At the r2SCAN meta-GGA level, hexagonal CsSmS₂ (P6₃/mmc) shows an E_form of -2.13 eV/atom. According to r²SCAN+rVV10, monoclinic BiTe (Pm) has a D_calc of 8.11 g/cm3, an energy relative to competing phases of 45 meV atom⁻¹, an energy of cohesion of 2.71 eV/atom and a DOS at the Fermi level of 0.35 per eV per atom. In experiments on BiTe (tsumoite, P-3m1), the density is 8.16 g/cm³ (measured specific gravity). According to r2SCAN meta-GGA, cubic Co₃PtC (Pm3̄m) has a G of 106 GPa and a modulus of elasticity in tension of 275 GPa. According to r²SCAN+U, orthorhombic Ti₄W₆O₂₅ (Cmcm) has a magnetic moment per atom of 0.00 Bohr magnetons per atom. According to r²SCAN+rVV10, the (010) facet of orthorhombic Ga₇P₇H₃Cl₃ (Pmn2₁) has an electron affinity E_ea calculated with a semilocal XC functional of 4.44 eV and an E_vac − E_VBM (semilocal DFT) of 6.58 eV. At the r2SCAN meta-GGA level, tetragonal Mg₄CdTe₅ (I4̄) shows a G of 14 GPa and a modulus of elasticity in tension of 37 GPa. At the HSE06 hybrid DFT level, MgZn8GeF20 (C2/m) shows a volume per atom of 12.1 Å³/atom. At the the study of a defect (r²SCAN, against HSE06's band edges, with one trapped carrier's self-interaction removed) level, a Ge-for-As substitution in triclinic KTlAl₂As₄S₁₀ (P1) shows a dopant defect formation energy with E_F at the centre of the gap of 1.14 eV. At the HSE06 hybrid DFT level, orthorhombic Pt₂BrCl₃ (Cmc2₁) shows a magnetic moment per atom of 0.00 Bohr magnetons per atom. According to r²SCAN+rVV10, monoclinic RaBa(O₂)₂ (P2₁/m) has an E_form of -2.08 eV/atom. At the r2SCAN meta-GGA level, interstitial He in tetragonal KNaLa₂V₂O₈ (P4/nmm) shows a binding energy for single-He insertion of -0.48 eV, a partial atomic volume of a single added He atom of 6.1 Å³ and a ΔM_tot of the cell on adding one He atom of 0.00 Bohr magnetons. According to r²SCAN+rVV10, Cd6GeTe8 (F-43m) has a G of 12 GPa and a modulus of elasticity in tension of 32 GPa. At the r²SCAN+rVV10 level, monoclinic Y₃NTe₃ (P2₁/c) shows a bulk modulus B_0 of 55 GPa. According to r2SCAN meta-GGA, a dilute Cu solute in W2Tc3 (P42/mnm) has a dissolution energy of copper of 0.47 eV, a heat of solution of copper at its solubility limit of 0.47 eV, a Cu impurity relaxation volume Ω_rel of -3.5 Å³ and a ΔH_sol(saturation) − ΔH_sol(elemental reference) of 0.00 eV. According to r²SCANh, rhombohedral BiAl(BO₃)₂ (R3̄) has a magnetic moment per atom of 0.00 Bohr magnetons per atom. According to r2SCAN meta-GGA, RbNi12Cu3Zn7Te2 (P4/mmm) has a bulk modulus B_0 of 86 GPa. At the r2SCAN meta-GGA level, monoclinic CsAg₂PaTe₄ (C2/m) shows a volume per atom of 36.1 Å³/atom. According to r²SCAN+rVV10, the (13-1) surface of LiSn2O3(OH)3 (Cm) has a γ_surf of 1.02 J/m2. At the an optimally tuned hybrid with spin-orbit coupling level, trigonal In₄S₃Cl₃ (P3̄1m) shows a computed band-gap energy of 3.18 eV. According to r²SCAN+U, tetragonal Ni₂MoO₆ (P4₂/mnm) has a G of 87 GPa and a modulus of elasticity in tension of 227 GPa. At the r²SCAN+rVV10 level, tetragonal TlBa₂Ta₃O₁₀ (P4/mmm) shows a magnetic moment per atom of 0.00 Bohr magnetons per atom. According to r2SCAN meta-GGA, orthorhombic Ba₂TaSb₃ (Pnma) has a bulk modulus B_0 of 32 GPa. According to r2SCAN meta-GGA, tetragonal BaPdSe (I4/mmm) has a computed E_g (direct) of 0.67 eV. At the r²SCAN+U level, Ni3MnO6 (R3) shows an energy relative to competing phases of 26 meV atom⁻¹.